Calculated properties

Calculations on the (010) surface of triclinic CsS3 (space group P-1) (t_film = 9.1 Å) with GGA-PBEsol yield a calculated lowest direct bandgap of 1.696 eV.